| Compound | Symmetry | Case | Method | Remark | Result |
|---|---|---|---|---|---|
| IGZO (InGaZnO4) | No. 10 | Sn-F pair (Sn_Ga–F_i), ordered-cation model, ground-state structure for each q | DD-r2SCAN | not checked against measurements | defect relaxation volume for q = 0 13.6 Å3; biaxial strain coefficient of the formation energy, (001) plane, tensile strain positive, charge state q = 0 -205 meV/%; dE_f/dε (uniaxial stress ∥ [100], tensile ε > 0, q = 0) -59 meV/% |
| GaF3 adsorbed on hydroxylated α-cristobalite SiO2(101) with 4.9 single Si–OH groups per nm² | - | adsorbed as the whole molecule, 0.61 per square nanometre | r2SCAN+rVV10 | - | surface distortion energy 0.32 eV; molecular deformation energy on adsorption 0.36 eV; interaction term of the adsorption energy, with adsorbate and surface in their deformed geometries -2.41 eV; nonlocal dispersion component of E_ads -0.16 eV; ΔZPE_ads 0.03 eV; highest harmonic wavenumber of the adsorbate 721 cm⁻¹ |